Calculated properties

rev-vdW-DF2 gives atomic Cl adsorbed on Al/Cu-terminated θ-CuAl2(101) a shortest bond from adsorbate Cl to surface Al of 2.22 Å and a shortest bond from adsorbate Cl to surface Cu of 2.52 Å.
r²SCAN+rVV10 predicts that an isolated slab with 6 metal-atom layers built from bulk antipolar Pbca HfO2 in the (001) orientation (indexing cell: 10.0 × 5.2 × 5.0 Å, surfaces: bare, defects per 52 Å² cell: 2 Gd_Hf and 1 V_O, dopant position: outermost cation layer) (remark: not checked against measurements) has a solution energy (taking up bixbyite Gd2O3 and giving off monoclinic HfO2) of -0.344 eV per Gd and a change on doping in the vacuum-level step (face near the dopants minus far face) of -1.78 eV.